Simulation summary

| formula | space group | case | functional | remark | result |
|---|---|---|---|---|---|
| an isolated pair of neutral K and Ti atoms | - | lowest electronic state found, relative to the separate atoms | scalar-relativistic Hartree-Fock | not checked against measurements | interatomic potential energy U(r) at r = 1.1 Å 63.50 eV; interatomic potential energy U(r) at r = 1.2 Å 45.15 eV; interatomic potential energy U(r) at r = 1.3 Å 32.60 eV; interatomic potential energy U(r) at r = 1.4 Å 23.60 eV; interatomic potential energy U(r) at r = 1.5 Å 17.06 eV; interatomic potential energy U(r) at r = 1.6 Å 12.38 eV |
| AlCl3 precursor or reactant on an unpassivated monoclinic HfO2(-111) surface | - | undissociated, 0.76 molecules/nm² | r2SCAN+rVV10 | - | q_ads (Bader, net) 0.07 e; adsorbate-induced shift of the vacuum level 0.70 eV |
| a-InGaZnO (In:Ga:Zn = 2:1:3) | - | random atom, free of defects | HSE06 ΔSCF on r2SCAN geometries | not checked against measurements; a learned potential made the glass | average O 1s BE shift for the 4 sites with 3 In and 1 Zn nearest neighbors (vs. the O mean in the defect-free film) -0.06 eV; mean O 1s binding energy of the 3 sites bound to 1 In, 1 Ga and 2 Zn minus that of all O atoms in the defect-free film 0.09 eV; average Zn 2p chemical shift from the mean zinc binding energy in the defect-free film (4 sites) 0.25 eV; lowest Zn 2p core-level shift among 4 sites, relative to the mean Zn 2p binding energy of the defect-free film -0.05 eV; shift in Zn 2p core-electron binding energy (ΔCEBE) from the Zn average of the film without defects, maximum of 4 sites 0.90 eV; Zn 2p XPS BE shift variability between sites (1 SD, n = 4) 0.43 eV |
| CH3CH2CH2CH3(ads) → CH3CH2CH2CH2(ads) + H(ads) on the Co(0001) surface | - | - | harmonic transition-state theory on optB88-vdW//rev-vdW-DF2 | the same calculation in rev-vdW-DF2 missed its lab check on barriers | base-10 logarithm of the forward reaction rate constant in s⁻¹ at 200 °C 3.1; base-10 logarithm of the forward reaction rate constant in s⁻¹ at 300 °C 4.7; base-10 logarithm of the forward reaction rate constant in s⁻¹ at 400 °C 5.8; base-10 logarithm of the per-site reverse rate constant in s⁻¹ at 300 °C and unit coverages 6.5; log10 of the reactive sticking probability at 300 °C -6.2 |
| surface reaction Al(C2H5)3F* → Al(C2H5)3* + F* on the Al-terminated γ-TiAl(110) surface | - | - | harmonic transition-state theory on optB88-vdW//rev-vdW-DF2 | the same calculation in rev-vdW-DF2 missed its lab check on barriers; the surface itself rearranges; DFT didn't follow the whole path | base-10 logarithm of the forward reaction rate constant in s⁻¹ at 200 °C 1.8; base-10 logarithm of the forward reaction rate constant in s⁻¹ at 300 °C 3.5; base-10 logarithm of the forward reaction rate constant in s⁻¹ at 400 °C 4.7; base-10 logarithm of the per-site reverse rate constant in s⁻¹ at 300 °C and unit coverages 8.6 |
| the reaction Al(C2H5)Cl* → Al(C2H5)* + Cl* on Al-terminated θ-CuAl2(001) | - | - | r2SCAN+rVV10//rev-vdW-DF2 | the same calculation in rev-vdW-DF2 missed its lab check | activation barrier relative to the adsorbed reactant 0.56 eV |
| bare molybdenum(110) | - | WF6 adsorbed, surface cell area 1.12 nm² | r2SCAN+rVV10 | the adsorbed molecule has a nearly broken bond | shortest W–Mo distance between the molecule and the surface (W in the molecule, Mo in the surface) 2.88 Å; shortest F–Mo distance between the molecule and the surface (F in the molecule, Mo in the surface) 2.18 Å; maximum W-F bond strain in the molecule on adsorption 23 %; net Bader charge of the adsorbed molecule -1.96 e |
| a-InGaZnO4 with a surface OH coverage of 6.9 per nm² | - | reaction O-H* + Ru(tmm)(CO)3 → O-Ru(CO)3(tmm·H)* (Ru(tmm)(CO)3 = tricarbonyl(trimethylenemethane)ruthenium), surface cell area 1.16 nm² | HSE06-D3(BJ)//r2SCAN+rVV10 | r2SCAN+rVV10 missed its lab check on barriers; a lower path may exist; one patch of a glass that a learned potential made; the saddle may be that of another motion; the slab has a lower form | barrier height measured from the adsorbed state 1.23 eV; E_TS − E(separated reactants) 0.34 eV |
| gaseous SnI2 | - | name: tin diiodide | ωB97M-V without VV10//ωB97X-D3(BJ) | - | molecular dipole moment 2.41 D |
| the reaction CH2CHCH* → CHCHCH* + H* on Si-terminated MnP-type RhSi(011) (axes b < a < c) | - | - | harmonic transition-state theory on optB88-vdW//rev-vdW-DF2 | the same calculation in rev-vdW-DF2 missed its lab check on barriers | base-10 logarithm of the forward reaction rate constant in s⁻¹ at 200 °C 6.3; base-10 logarithm of the forward reaction rate constant in s⁻¹ at 300 °C 7.5; base-10 logarithm of the forward reaction rate constant in s⁻¹ at 400 °C 8.3; base-10 logarithm of the per-site reverse rate constant in s⁻¹ at 300 °C and unit coverages 8.1 |
| (2×1) Si(100) with one chlorine atom chemisorbed on each atom of the surface dimers | - | etch step (*Si)2(*SiCl)Si• + CH3F(g) → (*Si)2(*SiCl)SiF + CH3(g) (the dangling bond taking F from CH3F), cell area 1.18 nm² | r2SCAN+rVV10 | not checked against measurements | E_ads = E(surface + reactant) − E(surface) − E(reactant) -0.20 eV; overall reaction energy (isolated reactants to isolated products) -0.99 eV; ΔE_rxn from isolated reactants to adsorbed products (before desorption) -1.08 eV; desorption energy of the gas-phase product 0.10 eV |
| bare W(110) | - | reaction Hf(MeCp)2Me(OMe) → Hf(MeCp)2(OMe)* + Me* (Hf(MeCp)2Me(OMe) = methoxo(methyl)bis(methylcyclopentadienyl)hafnium) at a full inhibitor layer of (dimethylamino)trimethylsilane (bound by SiMe3(NMe2) → SiC5H14N* + ½ H2; 2.0 per nm²), less one molecule per cell,, 1.48 nm² cell, gas at 10 Pa | transition-state theory on rev-vdW-DF2//r2SCAN+rVV10 | not checked against measurements; from a constrained structure, not a true saddle; with estimated vibrations | Arrhenius activation energy of the reaction from the adsorbed state at 250 °C 0.35 eV; log10 of the rate constant from the adsorbed state in s⁻¹ at 250 °C 9.7; log10(k_−1/s⁻¹) for the reverse step at 250 °C 8.5; log10 of the site-normalized forward reaction rate in s⁻¹ at 250 °C, treating the reaction as irreversible 4.1 |
| clean (111) surface of aluminum | - | C atom (bonded to 2 H, C and Zn; one of 2 alike) of intact adsorbed ZnEt2, adsorbed at an areal density of 0.91/nm² | PBEsol ΔSCF on r2SCAN+rVV10 geometries | not checked against measurements; at best metastable, as a reacted form is lower | core-level C 1s binding-energy shift (relative to C bonded to 2 H, C and Zn in gaseous ZnEt2, after adding the adsorbate-free surface's work function) -2.18 eV |
| bare ruthenium(0001) | - | HfI4 adsorbed on a full inhibitor layer of bis(dimethylamino)dimethylsilane (bound by SiMe2(NMe2)2 → SiC6H17N2* + ½ H2; 1.9 per nm²), surface cell area 1.57 nm² | optB88-vdW//r2SCAN+rVV10 | not checked against measurements; it binds more strongly between the inhibitors | molecular E_ads, negative for exothermic adsorption -0.62 eV |
| Al(Me-amd)(CH3)2(a) → Al(CH3)2(a) + Me-amd(a) over NiAl(110) with Al/Ni termination | - | Me-amd: N,N'-dimethylacetamidinate | r2SCAN+rVV10//rev-vdW-DF2 | the same calculation in rev-vdW-DF2 missed its lab check | activation barrier relative to the adsorbed reactant 0.29 eV; TS energy vs. gas-phase reactant -1.25 eV |
| alpha-quartz silicon(IV) oxide | - | As_Si-Mg_Si associate, charge 0, spin 1/2, about C1 symmetry, nucleus: O with 1 Si at 1.61 Å and 1 Mg at 1.90 Å, with the most spin | HSE | HSE06, which gave the structure, may spread the hole too far | N_p↑ − N_p↓ in the atom's PAW sphere 0.470 electrons |
| titanium(III) nitride (TiN) | Fm-3m | freestanding 1.1 nm thick membrane with (111) surface orientation, made, 9-atomic-layer slab, Ti termination on both surfaces, 300 K, current ∥ [10-1] | r²SCAN | not checked against measurements; magnetic here, unlike the bulk, perhaps spuriously | ballistic conductance per unit width at E − E_F = -0.2 eV 8.30 G₀/nm; ballistic conductance per unit width at E − E_F = -0.1 eV 9.04 G₀/nm; ballistic conductance per unit width at E − E_F = +0.1 eV 9.56 G₀/nm; ballistic conductance per unit width at E − E_F = +0.2 eV 11.0 G₀/nm |
| anatase modification of TiO2 | - | (100) film at -1% biaxial strain, space group Imma, the ideal anatase cell's axes | LDA | the same calculation in r2SCAN+rVV10 missed its lab check; r2SCAN+rVV10 missed a lab check of how strain shifts anatase's soft mode | soft-mode frequency ω_s in the a direction 218 cm⁻¹; b-axis soft-mode frequency 260 cm⁻¹; soft phonon frequency for polarization along c 357 cm⁻¹; fractional soft-mode contribution to ε_ion along a 0.80; fraction of the b-axis ionic permittivity due to the soft mode 0.68; Δε_soft/ε_ion along c 1 |
| GaSb | F-43m | S on Sb's site at the antiphase boundary on (110), charge +1 | PBEsol on rescaled r2SCAN geometries (VASP) | not checked against measurements | ΔE_seg (site adjacent to the fault plane, nearest position, negative = segregation favored) 0.326 eV; minimum segregation energy among sites near the fault, negative if attractive -0.039 eV |
| amorphous Si3N4 with 4.3 NH2 and 4.3 NH per nm² | - | tetrakis(dimethylamido)hafnium adsorbed on a full inhibitor layer of butylamine (bound by BuNH2 → C4H11N*; 1.7 per nm²), 1.16 nm² cell, gas at 10 Pa | transition-state theory on ωB97M-V//r2SCAN+rVV10 | not checked against measurements; one patch of a glass that a learned potential made; the reference layer relaxed to a lower form; the slab has a lower form; with estimated vibrations | log10 θ_eq of the intact molecule at 250 °C, neglecting reactions -6.4 |
| gas-phase DEA reaction MoHF3 + e⁻ → MoF3⁻ + H | - | - | CCSD(T)//ωB97X-D3(BJ) | not checked against measurements; a ground state's spin is unsure | 0 K thermochemical threshold energy 1.16 eV |
| iridium(IV) oxide (IrO2) | P42/mnm | bound F–vacancy pair, with the vacancy on the O site,, F coordinated by 3 Ir and 1 O | r²SCAN | - | Bader charge on F -0.63 e; Bader atomic volume of fluorine 9.6 Å^3 |
| an O vacancy holding one H in amorphous Ga2O3 | - | charge -1, with H bonded to Ga at 1.57 Å, Ga at 2.07 Å, and 2.36 Å from the nearest O | r²SCAN | a learned potential made the glass; this method's wavenumbers just missed their lab check | top harmonic frequency among the H vibrations 1838 cm⁻¹; Bader charge of H -0.43 e |
| sinoite (disilicon dinitride oxide) | - | N_O-V_O associate, charge +2, spin 1/2, about Cs symmetry, nucleus: Si with 4 N at 1.68 to 1.75 Å, 1.68 Å from the atom with the most spin, mean of 2 alike | HSE | the isotropic part lacks core polarization | ²⁹Si isotropic hf coupling (A_xx + A_yy + A_zz)/3 34.0 MHz; anisotropic ²⁹Si hyperfine constant b (A∥ = a + 2b) -1.05 MHz |